Computed values

According to r2SCAN, GaInS3TeZn (P1) has an E_f of -0.76 eV per atom.